PET-OMat-S (machine-learned potential) predicts that NiPd2PtSi4 (space group Pm, monoclinic) (remark: without LO-TO splitting) has a highest zone-center phonon frequency of 405 cm⁻¹. r2SCAN+rVV10 predicts that Al4TiCo2 (space group Cm, monoclinic) (remark: doubtful: it includes the strain energy of another functional's geometry) has a formation energy of -0.3 eV per atom. r2SCAN+rVV10 predicts that ScB6N7 (space group Fmm2) has a calculated band gap of 2.0 eV. PBEsol gives AuPd (space group R-3m, rhombohedral) (ε_biax = +0.75% in the (10-10) plane) a lattice constant a of 2.817 Å, a lattice constant c of 13.88 Å, a density of 15.72 g/cm³, a mean distance to the nearest neighbour of 2.817 Å, a shortest distance from Au to its first shell of neighbours of 2.817 Å and a longest distance from Au to its first shell of neighbours of 2.851 Å.